First-principles data

| formula | system | functional | remark | initial-state indium 1s core-electron binding energy minus its mean value in the film without defects [eV] | initial-state In 1s core-level binding energy shift relative to the same atom in the defect-free structure [eV] |
|---|---|---|---|---|---|
| a-InGaO (In:Ga = 2:1) | In atom (with a share of the trapped electrons; neighbours O at 2.22, 2.26, 2.28 and 2.49 Å; nearest metal Ga at 2.80 Å; 2.67 Å from the defect) at interstitial H (charge -1; as a hydroxyl; nearest metals Ga at 2.5 Å, In at 2.7 Å, In at 2.8 Å, In at 3.0 Å and In at 3.1 Å) | DFT-r2SCAN | not checked against measurements; a learned potential made the glass; it may ionize in a larger cell; metals trap two of the electrons, and in HSE06 such forms are almost never as stable as charge +1; includes a lasting rearrangement of the glass; without the cell's charged background, about 0.2 eV higher per unit of positive charge; with the core hole its sign may differ | 0.52 | 0.14 |
| a-InGaO (In:Ga = 1:5) | In atom (bonded to 5 O; 2.62 Å from the defect) at an O vacancy (charge +2; the missing O was bonded to 1 In and 2 Ga; nearest metals Ga at 2.4 Å, Ga at 2.6 Å, In at 2.6 Å, In at 3.0 Å and Ga at 3.1 Å) | DFT-r2SCAN | not checked against measurements; a learned potential made the glass; includes a lasting rearrangement of the glass; without the cell's charged background, about 0.2 eV higher per unit of positive charge; with the core hole its sign may differ | 0.14 | -0.09 |
| non-crystalline InGaZnO4 formed by cooling at 3 kelvin per picosecond | In atom (bonded to 6 O; 2.77 Å from the defect) at interstitial H (charge +1; as a hydroxyl; nearest metals Ga at 2.3 Å, Ga at 2.6 Å, In at 2.8 Å, Zn at 2.9 Å and In at 3.0 Å) | DFT-r2SCAN | not checked against measurements; a learned potential made the glass; includes a lasting rearrangement of the glass; without the cell's charged background, about 0.2 eV higher per unit of positive charge; with the core hole its sign may differ | 0.04 | 0.29 |
| a-InGaZnO (In:Ga:Zn = 3:1:1) | In atom (neighbours O at 2.14, 2.15, 2.20, 2.20 and 2.31 Å; H at 1.89 Å; nearest metal Zn at 3.05 Å; 1.89 Å from the defect) at interstitial H (charge -1; as H on metal; nearest metals In at 1.9 Å, In at 2.2 Å, Ga at 2.8 Å, Zn at 2.9 Å and In at 2.9 Å) | DFT-r2SCAN | not checked against measurements; a learned potential made the glass; usually not the lowest form at this charge; without the cell's charged background, about 0.2 eV higher per unit of positive charge; with the core hole its sign may differ | -0.29 | -0.43 |
| amorphous In-Ga-Zn oxide (In:Ga:Zn = 1:4:1) | In atom (neighbours O at 2.10, 2.14, 2.14 and 2.18 Å; H at 1.90 Å; nearest metal Ga at 3.20 Å; 1.9 Å from the defect) at interstitial H (charge -1; as H on metal; nearest metals In at 1.9 Å, In at 2.1 Å, Ga at 2.8 Å, In at 3.0 Å and Ga at 3.0 Å) | DFT-r2SCAN | not checked against measurements; a learned potential made the glass; usually not the lowest form at this charge; without the cell's charged background, about 0.2 eV higher per unit of positive charge; with the core hole its sign may differ | 0.34 | -0.34 |